Cl at a Σ3(110) twist GB in bcc Mo, one solute per 0.84 nm² of boundary area by r2SCAN (remark: this method missed its lab check) -> segregation energy from a substitutional site in bulk Mo (negative if bound) (most stable site) -0.61 eV